Computed values

Within GGA-PBEsol, CsRbK2OI2 (I4mm) (remark: doubtful) is found to have a reciprocal of the direction-averaged inverse hole effective mass of 1.840 m_e.

Cd2HfO4 (Cmmm) was studied in r²SCAN (remark: doubtful), where its reciprocal of the direction-averaged inverse hole effective mass equals 1.790 m_e.